First-principles data

With r2SCAN, we obtain for orthorhombic BeCrTiB$_3$ (Pbam, no. 55) (remark: the magnetic order is undecided) a total magnetic moment per atom of 0.21 μB per atom.

Calculations on monoclinic Cu$_3$CsSe$_2$ (C2/m, no. 12) with r2SCAN yield an atomic volume of 21.7 Å3/atom.

Calculations on tetragonal lithium phosphate (I$\bar{4}$2m, no. 121) with HSE06 yield a calculated bandgap energy of 8.00 eV. Measurements on Li3PO4 (γ, Pnma) find a band gap of 8.0 eV (single crystal).

With r2SCAN+U, we obtain for orthorhombic TiNiLi$_2$O$_4$ (Imma, no. 74) a total magnetic moment per atom of 0.00 μB per atom.

Calculations on half-Heusler TaCoSn (F-43m) with PBE yield a crystallographic density D$_x$ of 11.23 g/cm3, an energy relative to competing phases of -107 meV/atom and a crystal binding energy relative to isolated atoms of 5.72 eV per atom.

Calculations on tetragonal CuNa$_2$F$_4$ (I4/mmm, no. 139) with r2SCAN yield a total magnetic moment per atom of 0.00 μB per atom.

Calculations on Mn3In (P63/mmc) with r2SCAN yield a crystallographic density D$_x$ of 6.91 g/cm3, an energy relative to competing phases of -11 meV/atom, a crystal binding energy relative to isolated atoms of 3.05 eV per atom and a DOS(E$_F$) of 0.63 per eV per atom.

With PBE, we obtain for hexagonal PtPdSi (P$\bar{6}$2m, no. 189) a calculated bandgap energy of 0.00 eV.

Calculations on tetragonal NiSc$_4$Te$_2$ (I4/mcm, no. 140) with PBE yield a formation energy from the elements of -0.79 eV per atom.

Calculations on A15 trivanadium silicide (Pm$\bar{3}$n, no. 223) with PBE yield a calculated bandgap energy of 0.00 eV. Experimentally, V3Si (Pm-3n) has a band gap of 0 eV (a metal, no gap).

Calculations on AlCrF5 (Cmmm) with r2SCAN+U yield a crystallographic density D$_x$ of 2.86 g/cm3 and an energy relative to competing phases of 84 meV/atom.

Calculations on orthorhombic CuNi$_6$Mo$_3$ (Pmmm, no. 47) with PBE yield a modulus of rigidity (G) of 88 GPa and a Young's modulus of 232 GPa.